Computed values

Ga7NP2As4 (P1, triclinic), neutral Ga-site vacancy (site 5 of 7), 28-atom cell
functional: r2SCAN
mean outward NN displacement Δr around the defect: -0.165 angstrom
largest displacement of a host atom: 0.210 angstrom

ordered InSe0.75S0.25 (P3m1, trigonal)
functional: rev-vdW-DF2
computed largest energy gap near the Fermi level: 0.247 eV
computed E_gap (HOMO-LUMO): 0.247 eV